MnFe3Si4 (R3) | PBEsol+DMFT | highest long-lived on-site d-electron moment in the paramagnetic (PM) phase: 0.567 μB | maximum instantaneous local moment of a d shell: 1.891 μB | m*/m_band: 1.503
C3Cl3BrN2S3 (P2_1/m, no. 11) | PBEsol0 | calculated Eg^dir: 3.358 eV